Calculated properties

ScZrCu [C2/m] / r2SCAN meta-GGA / nearest neighbours (Sc–Cu) 2.79 Å / nearest neighbours (Zr–Cu) 2.81 Å
La6AlSb2 [#189] / r2SCAN+rVV10 / nearest neighbours (La–Al) 3.15 Å / nearest neighbours (La–Sb) 3.32 Å
YMg2As2 [#164] / r2SCAN meta-GGA / nearest neighbours (Mg–As) 2.61 Å / nearest neighbours (Y–As) 3.02 Å
CsKIn2Cl4 [#10] / r2SCAN+rVV10 / nearest neighbours (In–Cl) 3.14 Å / nearest neighbours (K–Cl) 3.20 Å / nearest neighbours (Cs–Cl) 3.34 Å
MgTa2Ru3 [P4/mmm] / r2SCAN meta-GGA / nearest neighbours (Ta–Ru) 2.62 Å / nearest neighbours (Mg–Ru) 2.80 Å
C3H6N4O5 [#14] / r2SCAN+rVV10 / nearest neighbours (C–H) 1.08 Å / nearest neighbours (O–N) 1.22 Å / nearest neighbours (N–N) 1.38 Å / nearest neighbours (C–O) 1.42 Å
InCrZrS3 [Cmcm] / r2SCAN meta-GGA / nearest neighbours (Cr–S) 2.39 Å / nearest neighbours (Zr–S) 2.57 Å / nearest neighbours (In–Cr) 3.01 Å
CaYAu2In4 [Amm2] / r2SCAN meta-GGA / nearest neighbours (Au–In) 2.82 Å / nearest neighbours (Ca–Au) 3.10 Å / nearest neighbours (Y–Au) 3.10 Å
Hf10Si7 [P-31m] / r2SCAN meta-GGA / nearest neighbours (Hf–Si) 2.56 Å / nearest neighbours (Hf–Hf) 2.79 Å
Ga2PuBr5 [#69] / r2SCAN+rVV10 / nearest neighbours (Ga–Br) 2.57 Å / nearest neighbours (Pu–Br) 2.79 Å
Cr2Pd9Sb [#123] / r2SCAN meta-GGA / nearest neighbours (Cr–Pd) 2.73 Å / nearest neighbours (Pd–Pd) 2.75 Å / nearest neighbours (Pd–Sb) 2.80 Å
Eu(OH)Cl [#186] / r2SCAN meta-GGA / nearest neighbours (O–H) 0.97 Å / nearest neighbours (Eu–O) 2.46 Å / nearest neighbours (H–Cl) 2.77 Å
Fe2Ir [#12] / r2SCAN meta-GGA / nearest neighbours (Fe–Ir) 2.52 Å / nearest neighbours (Fe–Fe) 2.53 Å
Tl3Mn2ZrSe6 [#12] / r2SCAN+rVV10 / nearest neighbours (Mn–Se) 2.68 Å / nearest neighbours (Zr–Se) 2.70 Å / nearest neighbours (Tl–Se) 3.20 Å
Bi3TcO7 [#4] / r2SCAN meta-GGA / nearest neighbours (Tc–O) 1.93 Å / nearest neighbours (Bi–O) 2.17 Å
Rb5CrCl8 [#65] / r2SCAN+U+rVV10 / nearest neighbours (Cr–Cl) 2.37 Å / nearest neighbours (Rb–Cl) 3.20 Å
In2Se [#63] / r2SCAN+rVV10 / nearest neighbours (In–Se) 2.86 Å
Na3Sc2RuO6 [C2/m] / r2SCAN meta-GGA / nearest neighbours (Ru–O) 2.12 Å / nearest neighbours (Sc–O) 2.12 Å / nearest neighbours (Na–O) 2.37 Å
Cu2AuZn [#119] / r2SCAN meta-GGA / nearest neighbours (Cu–Au) 2.67 Å / nearest neighbours (Cu–Zn) 2.67 Å
Zr4FeAl [P4/mcc] / r2SCAN meta-GGA / nearest neighbours (Al–Al) 2.68 Å / nearest neighbours (Fe–Fe) 2.68 Å / nearest neighbours (Zr–Fe) 2.78 Å
ordered PbBr1.5Cl0.5 [#12] / r2SCAN+rVV10 / nearest neighbours (Pb–Cl) 2.94 Å / nearest neighbours (Pb–Br) 2.99 Å
PdGeTe [#216] / r2SCAN meta-GGA / nearest neighbours (Pd–Ge) 2.78 Å / nearest neighbours (Pd–Te) 2.78 Å
La2NiRh [#38] / r2SCAN meta-GGA / nearest neighbours (Ni–Rh) 2.79 Å / nearest neighbours (La–Rh) 2.93 Å / nearest neighbours (La–Ni) 2.94 Å
Rb2LiGdI6 [#225] / r2SCAN+rVV10 / nearest neighbours (Li–I) 2.91 Å / nearest neighbours (Gd–I) 3.01 Å / nearest neighbours (Rb–I) 4.19 Å
EuSbF8 [#11] / r2SCAN meta-GGA / nearest neighbours (Sb–F) 1.85 Å / nearest neighbours (Eu–F) 2.22 Å
ZnIrTeO6 [#163] / r2SCAN meta-GGA / nearest neighbours (Te–O) 1.96 Å / nearest neighbours (Ir–O) 1.99 Å / nearest neighbours (Zn–O) 2.14 Å
Sr2Sn2N [#11] / r2SCAN+rVV10 / nearest neighbours (Sn–N) 2.10 Å / nearest neighbours (Sr–N) 2.45 Å / nearest neighbours (Sn–Sn) 2.80 Å
Ca3Mg4 [I4/mmm] / r2SCAN meta-GGA / nearest neighbours (Mg–Mg) 3.09 Å / nearest neighbours (Ca–Mg) 3.46 Å
K3Nd2HoO6 [#12] / r2SCAN meta-GGA / nearest neighbours (Ho–O) 2.30 Å / nearest neighbours (Nd–O) 2.41 Å / nearest neighbours (K–O) 2.78 Å
MnTcO4Br [#12] / r2SCAN+U / nearest neighbours (Tc–O) 1.71 Å / nearest neighbours (Mn–O) 2.17 Å / nearest neighbours (Mn–Br) 2.59 Å
SmNi2As2 [#139] / r2SCAN meta-GGA / nearest neighbours (Ni–As) 2.34 Å / nearest neighbours (Sm–As) 3.15 Å
Ti3Ni12Si [P4/mmm] / r2SCAN meta-GGA / nearest neighbours (Ni–Ni) 2.44 Å / nearest neighbours (Ni–Si) 2.44 Å / nearest neighbours (Ti–Ni) 2.51 Å